r2SCAN meta-GGA gives Al6Ge5 (aluminum germanide) (R-3c) a magnetic moment of 0.00 μB/atom.

r2SCAN meta-GGA predicts that the (20-21) surface of ZrRh6Ge4 (P-6m2) has a surface formation energy of 1.62 J m-2.

r2SCAN meta-GGA predicts that HgAg4Ge2S7 (Cc) has a density of 5.24 g cm⁻³, an E_hull (compound itself excluded from the hull) of 3 meV/atom and an atomization energy per atom of 3.18 eV/atom. Measurements on HgAg4Ge2S7 (Cc) find a density of 5.321 g/cm³ (monoclinic, calculated from X-ray cell).

anisotropic Eliashberg theory in r2SCAN gives Sc3TiN4 (scandium titanium nitride) (Cmmm) a T_c (anisotropic Eliashberg, r2SCAN, any SOC correction included) of 1.4 K.